Compound; Space group; Theory; Result
NaY(SeO3)2; Pna21; DFT (r2SCAN); "hole mass (along c) 2.5 m_e; hole mass (along b) 4.7 m_e; hole mass (along a) 8.7 m_e"
Ba2Pd4AgBi3; #115; r2SCAN+rVV10; "interband ε2 (0.5 eV) 55; interband ε2 (0.75 eV) 33; interband ε2 (1 eV) 24; interband ε2 (1.25 eV) 14; interband ε2 (1.5 eV) 12; interband ε2 (2 eV) 11"
Sc2PdAl6; #164; DFT (r2SCAN); theoretical band gap 0.00 eV
RbLuMnTe3; #63; r2SCAN+rVV10 shifted to the HSE06 gap; "theoretical onset above band gap 0.25 eV; onset of direct absorption at 10 per μm 2.72 eV; direct absorption at 589 nm 0.00 per μm; efficiency of an ideal solar cell 0.5 μm thick by direct absorption 11.4 %"
LaPtSn3; #11; DFT (r2SCAN); volume 25.6 Å³/atom
Nb2GaC MAX phase; P63/mmc; DFT (r2SCAN); "mean Bader basin volume (Nb) 13.7 Å³; mean Bader basin volume (Ga) 19.3 Å³; mean Bader basin volume (C) 11.1 Å³"
Y3Co2Sn4; #12; DFT (r2SCAN); volume 22.8 Å³/atom
LiPd2Tl; I4/mmm; DFT (r2SCAN); "field gradient Vzz (Li) -0.11 ×10²¹ V/m²; field gradient's asymmetry (Li) 0.00; quadrupole coupling size (Li) 0.103 MHz; highest NQR line (Li) 0.051 MHz; field gradient Vzz (Pd) 6.41 ×10²¹ V/m²; field gradient's asymmetry (Pd) 0.00"
Sc3Pd12Zn; #123; DFT (r2SCAN); "mean Bader basin volume (Sc) 9.8 Å³; mean Bader basin volume (Pd) 17.1 Å³; mean Bader basin volume (Zn) 11.5 Å³"
Ca2Cu5Zn5; #47; DFT (r2SCAN); "plasma frequency 6.47 eV; rms Fermi velocity 8.51 ×10⁵ m/s; resistivity times mean free path 10.5 ×10⁻¹⁶ Ω m²; lowest plasma frequency 5.56 eV; highest plasma frequency 7.98 eV; resistivity times mean free path along best axis 7.21 ×10⁻¹⁶ Ω m²"
MoFeRhPt; #119; DFT (r2SCAN); "permittivity at 633 nm (ε1) 6.3; permittivity at 633 nm (ε2) 37"
Zr2InAl; #123; DFT (r2SCAN); energy of formation -0.47 eV/atom
Zr5TiIr6; #12; DFT (r2SCAN); "states at the Fermi level per eV per atom of its element (Zr 4d) 0.32; states at the Fermi level per eV per atom of its element (Ti 3d) 0.34; states at the Fermi level per eV per atom of its element (Ir 5d) 0.17"
NaCrCl4; #15; r2SCAN+U+rVV10; energy of formation -1.60 eV/atom
YCu2GaSi; I4mm; DFT (r2SCAN); "electrons per atom (filled shells, Y 4d) 2.2; band centre from the Fermi level (filled shells, Y 4d) -2.54 eV; electrons per atom (filled shells, Cu 3d) 9.7; band centre from the Fermi level (filled shells, Cu 3d) -3.57 eV; electrons per atom (filled shells, Ga 4s) 1.2; band centre from the Fermi level (filled shells, Ga 4s) -7.00 eV"
K2MgZrMo4O16; C2/m; DFT (r2SCAN); "electron density of states mass 4.0 m_e; effective density of conduction states at 300 K 2e+20 per cm³; distance to the next conduction band 0.31 eV; hole mass 7.5 m_e; hole density of states mass 8.0 m_e; effective density of valence states at 300 K 5.7e+20 per cm³"
LaMg11Pt; #12; DFT (r2SCAN); "mean Bader charge (La) 1.09 e; mean Bader charge (Pt) -6.37 e"
C14H8ClCrHgNO3; #4; r2SCAN+rVV10; "hole mass (along b) 42 m_e; hole mass (at 2° from a) 43 m_e"
CaPd4Ag8; #139; DFT (r2SCAN); energy of formation -0.17 eV/atom
Ba4AsBr3; Cmmm; r2SCAN+rVV10; "nearest neighbours (Ba–As) 3.18 Å; nearest neighbours (Ba–Br) 3.30 Å"
Y2Cu4ZnSi3; #115; DFT (r2SCAN); resistivity times mean free path along worst axis 18.9 ×10⁻¹⁶ Ω m²
CrRh8; I4/mmm; DFT (r2SCAN); "interband ε2 (3 eV) 19; interband ε2 (5 eV) 4.5"
perovskite strontium niobium oxynitride; -; r2SCAN + spin-orbit coupling; "valence spin splitting 0.00 meV; valence spin splitting coefficient α 0.00 eV Å; conduction spin splitting 0.00 meV; conduction spin splitting coefficient α 0.00 eV Å"
dierbium trisulfide; #62; DFT (r2SCAN); "mean Bader basin volume (Er) 14.5 Å³; mean Bader basin volume (S) 25.1 Å³"